Calculations on the beryllium mercury selenide BeHg4Se5 (space group I-4) (ε_biax = +2% in the (001) plane) with hybrid DFT (HSE06) yield a calculated Eg (direct) of 0.500 eV, an energy relative to the unstrained structure of 3.653 meV atom⁻¹ and an average in-plane normal stress (+ tensile, − compressive) of 1.106 GPa.
With hybrid DFT (HSE06), we obtain for the cadmium zinc sulfide CdZn5S6 (space group R3m) a calculated Eg (direct) of 2.772 eV.
Calculations on the cesium lanthanum indium iodide CsLaIn2I6 (space group R3) (ε_biax = +1.6% in the (0001) plane) with HSE03 yield a calculated Eg (direct) of 3.055 eV.
With hybrid DFT (HSE06), we obtain for Cd2Hg3S3Se2 (space group Imm2) (-2.4% biaxial strain in the (001) plane) a calculated Eg (direct) of 0.679 eV, an energy relative to the unstrained structure of 4.870 meV atom⁻¹ and an average in-plane normal stress (+ tensile, − compressive) of -1.210 GPa.